We ran DFT-r2SCAN on CaSc2O (R-3m) (no spin) and found that its cell volume per atom is 20.2 Å3/atom.
We ran DFT-r2SCAN on Cu₆Ba₂P₅ (I4/mmm, no. 139) and found that its cell volume per atom is 17.9 Å3/atom.